Calculated properties

r2SCAN run on amorphous InGaZnO4, Ga atom (bonded to 4 O; 2.58 Å from the defect) at an O vacancy holding two H (charge +2; as one H on metal and a hydroxyl; the missing O was bonded to 2 In, 1 Ga and 1 Zn; nearest metals In at 2.0 Å, Zn at 2.1 Å, Ga at 2.3 Å, In at 2.8 Å and Zn at 3.2 Å) (remark: not checked against measurements; a learned potential made the glass; without the cell's charged background, about 0.2 eV higher per unit of positive charge; with the core hole its sign may differ) finished: Ga 1s XPS binding energy shift (initial-state approximation) referenced to the mean of all Ga sites in the defect-free film = 0.31 eV, initial-state Ga 1s core-level binding energy shift relative to the same atom in the defect-free structure = 0.22 eV